Computed values

crystal & symmetry & case & functional & remark & result \\
\hline
RbKSc2S4 & P-6m2 & - & r²SCAN & without LO-TO splitting & maximum zone-center phonon frequency (no LO-TO splitting) 372 cm^-1 \\
Hf3Ru3BP2 & P-62m, hexagonal & - & TM & - & calculated band gap Eg 0.00 eV \\
InGa2N3 & Imm2, orthorhombic & at 7.5 GPa & TM & - & cell volume per atom 12.2 Å³ per atom \\
ScVB4 & P6/mmm, hexagonal & - & PET-MAD-S 1.6 (machine-learned potential) & - & lowest Γ-point phonon frequency excluding acoustic modes (imaginary reported as negative) 253.7 cm^-1 \\